When a substitutional titanium impurity at the antimony site (Ti_Sb) (3-fold site) in Sb2SSeI2 (#11) (1 in 8) is calculated with PBE+D3(BJ), the cell parameter a is 8.564 angstrom, the length of lattice vector b is 4.055 angstrom, the unit cell dimension c is 10.34 angstrom, the mean dopant–neighbour distance over the 3 closest atoms is 2.401 angstrom and the ΔV/V (per-atom volumes) is 0.307 %.

We ran GGA-PBEsol on a substitutional aluminum impurity at the germanium site (Al_Ge) in GeSi4C5 (#156) (1 in 4) and found that its cell parameter a is 3.102 angstrom, its unit cell dimension c is 12.77 angstrom, its mean dopant–neighbour distance over the 4 closest atoms is 1.971 angstrom and its ΔV/V (per-atom volumes) is 0.016 %.

We ran r²SCAN on a substitutional chlorine impurity at the sulfur site (Cl_S) (next to 4 Cd) in Cd2HgS3 (#119) (1 in 15) and found that its cell parameter a is 4.208 angstrom, its unit cell dimension c is 17.76 angstrom, its mean dopant–neighbour distance over the 4 closest atoms is 2.792 angstrom and its ΔV/V (per-atom volumes) is 2.030 %.

We ran GGA-PBE on fcc Fe (Fm-3m) (remark: not the ground state) and found that its cell parameter a is 3.483 angstrom, its crystal density is 8.779 g/cm3, its mean NN distance is 2.463 angstrom and its separation of the closest pair of atoms is 2.463 angstrom. In the lab, it shows a = 3.646 Å (γ (fcc), high-temperature phase, stable 911-1388 °C) and a density of 7.65 g/cm³ (γ, fcc, high-temperature phase).